Within PBEsol, In5Sc3N8 (Cmm2) (-0.75% (010) biaxial strain) is found to have a volume of 14.9 Å3/atom.
PdNiSi2 (Pmn2_1) (-2% (100) biaxial strain) was studied in PET-MAD-S 1.6 (machine-learned potential), where its volume equals 13.3 Å3/atom.
Within PBEsol, PdNi6 (Immm) (+0.8% biaxial strain in the (010) plane) is found to have a volume of 11.1 Å3/atom.
CeZrNi4 (F-43m) was studied in PBEsol, where its volume equals 14.2 Å3/atom.
Within MACE-MPA-0 (machine-learned potential), NiCuAl2 (P4/mmm) (+1.2% (001) biaxial strain) is found to have a volume of 12.5 Å3/atom.
In3AlGaN2As3 (Cm) was studied in SevenNet-l3i5 (machine-learned potential), where its volume equals 20.5 Å3/atom.
Within PBE, SnH (P42/mmc) is found to have a volume of 17.1 Å3/atom.
Within PBEsol+D3, Hg4SSeTe2 (P-42m) is found to have a volume of 29.7 Å3/atom.
HfMn6Sn6 (P6/mmm) was studied in CHGNet 0.3.0 (machine-learned potential), where its volume equals 17.4 Å3/atom.
Al4HfZrC5 (R3m) (+2.4% (0001) biaxial strain) was studied in PET-OMat-S (machine-learned potential), where its volume equals 12.5 Å3/atom.
Within MACE-MPA-0 (machine-learned potential), Pt4Na7Sb (R3) is found to have a volume of 26.6 Å3/atom.
Within r2SCAN, NiHg4 (Im-3m) (at 6 GPa) is found to have a volume of 21.1 Å3/atom.